When Cl6 Cs1 V1 [No. 12] is calculated with HSE03 (remark: doubtful), the CBM effective mass is 2.93 m0.
We ran r2SCAN on Sr5TaSb3O15 [P3m1] and found that its CBM effective mass is 0.43 m0.
When Ca1 O4 Sb2 [No. 12] is calculated with HSE06+D3(BJ), the CBM effective mass is 0.88 m0.
We ran r2SCAN+rVV10 on Co4Se4BrCl3 [P1] (remark: doubtful) and found that its CBM effective mass is 0.71 m0.
We ran AM05 on Ba1 Ca1 O8 Y4 [No. 216] and found that its CBM effective mass is 0.46 m0.
We ran PBEsol on Nb1 O6 Ta3 [No. 2] (remark: doubtful) and found that its CBM effective mass is 1.60 m0.
We ran GAM on Cr1 Cs4 Te4 [No. 121] (remark: doubtful) and found that its CBM effective mass is 1.19 m0.
When a sheet of As2 O3 [No. 5] (1 layer) is calculated with rVV10, the CBM effective mass is 2.19 m0.